Relaxed structures from a DFT study of Sn at the (20-21)[1-210] symmetric tilt grain boundary in hcp Ru

They can include metastable forms and reference structures, such as a clean host or a free molecule. Learned potentials proposed many of the starting structures, and made any amorphous part.

A bicrystal and its third vector (Ru131Sn), relaxed in r2SCAN:
132
Lattice="8.1123 0 0 -4.0562 8.8405 0 0 0 25.1183" pbc="T T T"
Ru 1.351 1.645 0
Ru 4.055 1.643 0
Ru 6.759 1.645 0
Ru -1.354 8.216 0
Ru 1.352 8.216 0
Ru 4.055 8.217 0
Ru -1.353 4.108 1.175
Ru 1.35 4.108 1.175
Ru 4.055 4.108 1.174
Ru -2.707 6.348 1.331
Ru -0.001 6.349 1.331
Ru 2.704 6.348 1.331
Ru 1.35 0.001 2.203
Ru 4.055 -0.001 2.203
Ru 6.759 0 2.203
Ru -0.001 2.245 2.372
Ru 2.704 2.245 2.369
Ru 5.407 2.245 2.369
Ru -0.002 4.712 3.387
Ru 2.7 4.712 3.387
Ru 5.409 4.712 3.387
Ru -1.353 6.992 3.52
Ru 1.351 6.992 3.52
Ru 4.055 6.993 3.522
Ru -0.002 0.611 4.483
Ru 2.702 0.609 4.481
Ru 5.406 0.609 4.481
Ru 1.351 2.86 4.663
Ru 4.055 2.862 4.663
Ru 6.759 2.86 4.662
Ru -1.356 5.348 5.611
Ru 1.353 5.348 5.611
Ru 4.054 5.347 5.611
Ru -2.707 7.605 5.807
Ru -0.001 7.609 5.81
Ru 2.704 7.606 5.807
Ru 1.35 1.226 6.727
Ru 4.055 1.227 6.728
Ru 6.759 1.226 6.727
Ru -0.001 3.488 6.925
Ru 2.704 3.491 6.921
Ru 5.407 3.491 6.921
Ru -2.698 5.979 7.882
Ru -0.002 5.973 7.887
Ru 2.695 5.979 7.882
Ru -1.356 8.233 8.055
Ru 1.354 8.232 8.056
Ru 4.055 8.227 8.056
Ru -0.002 1.828 9.022
Ru 2.702 1.854 9.009
Ru 5.407 1.854 9.009
Ru -1.356 4.103 9.147
Ru 1.353 4.103 9.147
Ru 4.055 4.121 9.159
Ru -1.38 6.57 10.122
Ru 1.376 6.57 10.122
Ru 4.054 6.581 10.18
Ru 4.055 0.03 10.301
Ru -2.701 8.834 10.344
Ru 2.699 8.834 10.344
Ru 1.354 2.479 11.211
Ru 4.054 2.481 11.221
Ru 6.754 2.479 11.212
Ru -0.001 4.663 11.397
Ru 2.702 4.718 11.381
Ru 5.408 4.719 11.38
Ru -0.001 0.633 12.56
Ru 2.653 0.671 12.56
Ru 5.457 0.671 12.559
Sn -0.001 7.148 12.559
Ru -2.76 7.19 12.559
Ru 2.757 7.19 12.557
Ru -0.002 4.663 13.723
Ru 2.702 4.721 13.739
Ru 5.408 4.72 13.739
Ru 1.356 2.48 13.907
Ru 4.056 2.481 13.897
Ru 6.755 2.48 13.907
Ru 4.055 0.03 14.818
Ru -2.701 8.835 14.775
Ru 2.698 8.835 14.775
Ru 4.056 6.582 14.939
Ru -1.378 6.572 14.997
Ru 1.377 6.572 14.997
Ru -1.355 4.104 15.972
Ru 1.353 4.104 15.972
Ru 4.055 4.121 15.959
Ru 0 1.829 16.097
Ru 2.703 1.855 16.109
Ru 5.408 1.855 16.109
Ru -1.356 8.233 17.064
Ru 1.354 8.234 17.064
Ru 4.055 8.228 17.064
Ru -2.698 5.98 17.236
Ru -0.001 5.974 17.232
Ru 2.696 5.98 17.236
Ru -0.001 3.489 18.194
Ru 2.703 3.492 18.198
Ru 5.406 3.492 18.198
Ru 1.351 1.227 18.391
Ru 4.056 1.228 18.39
Ru 6.76 1.227 18.391
Ru -2.707 7.607 19.312
Ru -0.001 7.611 19.309
Ru 2.705 7.607 19.312
Ru -1.355 5.349 19.507
Ru 1.354 5.349 19.507
Ru 4.055 5.347 19.506
Ru 1.352 2.861 20.456
Ru 4.055 2.863 20.456
Ru 6.759 2.861 20.456
Ru 0 0.612 20.635
Ru 2.704 0.611 20.637
Ru 5.408 0.611 20.637
Ru -1.353 6.994 21.599
Ru 1.351 6.994 21.599
Ru 4.055 6.994 21.596
Ru -0.001 4.713 21.731
Ru 2.701 4.713 21.731
Ru 5.41 4.713 21.73
Ru -0.002 2.245 22.746
Ru 2.703 2.246 22.749
Ru 5.407 2.246 22.749
Ru 1.351 0.001 22.915
Ru 4.055 0 22.915
Ru 6.76 0.001 22.916
Ru -2.707 6.348 23.788
Ru -0.001 6.349 23.788
Ru 2.704 6.348 23.788
Ru -1.353 4.108 23.943
Ru 1.35 4.108 23.943
Ru 4.055 4.108 23.943

A bicrystal and its third vector (Ru43Sn), relaxed in r2SCAN:
44
Lattice="2.7041 0 0.0001 -1.352 8.8405 0 0.0005 0 25.221" pbc="T T T"
Ru 1.351 1.646 0
Ru 1.352 8.22 0
Ru 1.351 4.113 1.173
Ru -0.001 6.355 1.33
Ru 1.352 0.006 2.206
Ru -0.001 2.249 2.37
Ru 0 4.719 3.389
Ru 1.351 6.998 3.519
Ru 0 0.615 4.486
Ru 1.352 2.867 4.659
Ru 1.352 5.353 5.608
Ru 0 7.61 5.806
Ru 1.352 1.238 6.728
Ru 0 3.502 6.921
Ru 0 5.981 7.899
Ru 1.352 8.245 8.052
Ru 0 1.858 9.013
Ru 1.352 4.096 9.164
Ru 1.352 6.561 10.1
Ru 1.352 0.042 10.298
Ru 1.352 2.467 11.243
Ru 0 4.674 11.433
Ru 0.001 0.683 12.61
Sn 0.001 7.162 12.61
Ru 0.001 4.671 13.788
Ru 1.353 2.466 13.98
Ru 1.353 0.039 14.923
Ru 1.353 6.558 15.12
Ru 1.353 4.093 16.058
Ru 0.001 1.854 16.208
Ru 1.353 8.242 17.17
Ru 0.001 5.978 17.322
Ru 0.001 3.499 18.3
Ru 1.353 1.235 18.494
Ru 0.001 7.607 19.415
Ru 1.353 5.35 19.613
Ru 1.353 2.864 20.562
Ru 0.001 0.611 20.736
Ru 1.353 6.995 21.703
Ru 0.001 4.715 21.831
Ru 0.001 2.246 22.851
Ru 1.353 0.001 23.016
Ru 0.002 6.351 23.892
Ru 1.353 4.109 24.047
